First-principles data

We ran DFT-PBEsol on HfZr2Zn3 in P4/mmm (remark: doubtful) and found that its resistivity at 300 K is 30.0 μΩ cm.
We ran vdW-DF3-opt2 on Nb3MoS8 in R3m and found that its volume is 18.6 Å³ per atom.
We ran DFT-PBEsol on SrMgO2 in P4/mmm and found that its volume is 13.8 Å³ per atom.
When NbVW in P-3m1 is calculated with DFT-HSE06, the volume is 15.5 Å³ per atom.
When monoclinic AlNbO4 in C2/m is calculated with PET-OMAD-S (machine-learned potential), the shear modulus (Hill average) is 76.77 GPa, the Young's modulus (Hill average) is 201.5 GPa, the Poisson's ratio (Hill average) is 0.312, the longitudinal speed of sound in a polycrystal is 8.064 km/s, the transverse speed of sound in a polycrystal is 4.214 km/s and the elastic Debye temperature is 617.0 K.
We ran PET-OMat-S (machine-learned potential) on CdPd5As in P4/mmm (remark: without LO-TO splitting) and found that its top optical phonon is 224 cm⁻¹.
We ran DFT-r2SCAN on Al6BAs7 in R3m and found that its lowest optical phonon at the zone centre (negative if imaginary) is 43.08 cm⁻¹.
When Cs3KAu2P2 in Pm is calculated with MS1, the volume is 34.7 Å³ per atom.
We ran r2SCAN+D3(BJ) on ordered Hf0.5Ti0.5Se3 in Pm (remark: without LO-TO splitting) and found that its top optical phonon is 333 cm⁻¹.
We ran SCAN on CuTiSn in P63mc and found that its density of states within about 0.2 eV of the Fermi level is 0.488 states/eV per atom.
We ran SCAN on AgCoB in P4/nmm and found that its calculated band gap is 0.00 eV.
We ran DFT-PBEsol on MgCd2Bi2 in P-3m1 and found that its lowest optical phonon at the zone centre (negative if imaginary) is 32.48 cm⁻¹.
We ran r2SCAN0 on In2GaAlAs4 in I-4 and found that its calculated band gap is 2.03 eV.
When Zn2Hg2Se2STe in Pm is calculated with DFT-PBEsol, the volume is 25.9 Å³ per atom.
When Pb2Hg2Se3Te in R3m is calculated with DFT-r2SCAN, the hole mass (harmonic mean over directions) is 0.522 m_e.
We ran BLYP+SOC on AcSCl in F-43m (remark: without LO-TO splitting) and found that its top optical phonon is 203 cm⁻¹.